Measurements on unstrained SiC (β (sphalerite), F-43m) find a = 4.348 Å (298 K). Measurements on unstrained SiC (β, face-centered cubic, F-43m) find a density of 3.22 g/cm³ (X-ray density). When 3C-SiC in F-43m (+3% uniaxial strain along [111]) is calculated with DFT-PBEsol, the a is 4.393 angstrom, the mass density is 3.144 g/cc, the mean distance to the closest neighbouring atom is 1.893 angstrom, the shortest Si–neighbor distance in the first coordination shell is 1.893 angstrom, the maximum first-shell Si–neighbour separation r_max is 1.929 angstrom and the mean transverse normal strain is -0.254 %.
In the lab, ZrN (Fm-3m) shows a = 4.6 Å (fcc) and a density of 7.32 g/cm³ (cubic, 293 K). When cubic ZrN is calculated with DFT-PBEsol, the a is 4.551 angstrom, the mass density is 7.415 g/cc, the mean distance to the closest neighbouring atom is 2.276 angstrom and the mean bond length at the Zr site for 6-fold coordination is 2.276 angstrom.
We ran DFT-r2SCAN on trigonal InGaNAs in P3m1 and found that its a is 3.687 angstrom, its c-axis lattice parameter is 6.473 angstrom, its mass density is 5.959 g/cc and its mean distance to the closest neighbouring atom is 2.244 angstrom.
Experimentally, unstrained Ag2F (P-3m1) has a density of 8.64 g/cm³. Experimentally, unstrained Ag2F (hexagonal, CdI2 type, P-3m1) has a = 2.996, c = 5.691 Å (X-ray powder diffraction). When anti-CdI2-type Ag2F (-1% uniaxial strain along [1-100]) is calculated with DFT-PBEsol, the a is 2.925 angstrom, the c-axis lattice parameter is 5.755 angstrom, the mass density is 9.070 g/cc, the mean distance to the closest neighbouring atom is 2.453 angstrom, the shortest F–neighbor distance in the first coordination shell is 2.453 angstrom and the maximum first-shell F–neighbour separation r_max is 2.454 angstrom.
When 2H-CuInO2 (at 4 GPa) is calculated with DFT-PBEsol, the a is 3.264 angstrom, the c-axis lattice parameter is 11.51 angstrom, the mass density is 6.574 g/cc, the mean distance to the closest neighbouring atom is 1.901 angstrom, the shortest Cu–neighbor distance in the first coordination shell is 1.813 angstrom and the maximum first-shell Cu–neighbour separation r_max is 1.813 angstrom.
When tetragonal AlB2P2As in I-4m2 (+0.5% uniaxial strain along [001]) is calculated with DFT-PBEsol, the a is 3.434 angstrom, the c-axis lattice parameter is 15.28 angstrom, the mass density is 3.418 g/cc, the mean distance to the closest neighbouring atom is 2.083 angstrom, the shortest As–neighbor distance in the first coordination shell is 2.098 angstrom and the maximum first-shell As–neighbour separation r_max is 2.098 angstrom.
In experiments on ZnSe (P63mc), a = 3.996, c = 6.53 Å (hexagonal) and the density is 5.26 g/cm³ (wurtzite, 300 K). When wurtzite ZnSe in P63mc is calculated with DFT-PBEsol, the a is 3.980 angstrom, the c-axis lattice parameter is 6.540 angstrom, the mass density is 5.345 g/cc, the mean distance to the closest neighbouring atom is 2.441 angstrom, the shortest Zn–neighbor distance in the first coordination shell is 2.441 angstrom and the maximum first-shell Zn–neighbour separation r_max is 2.446 angstrom.
Experimentally, SrO (Fm-3m) at ambient pressure has a = 5.14 Å. Experimentally, SrO (rock salt, Fm-3m) at ambient pressure has a density of 5.009 g/cm³ (298 K, X-ray density). We ran DFT-PBEsol on B1 SrO (at 6 GPa) and found that its a is 5.039 angstrom, its mass density is 5.380 g/cc, its mean distance to the closest neighbouring atom is 2.519 angstrom, its shortest O–neighbor distance in the first coordination shell is 2.519 angstrom, its maximum first-shell O–neighbour separation r_max is 2.519 angstrom and its dilatation ΔV/V is -5.469 %.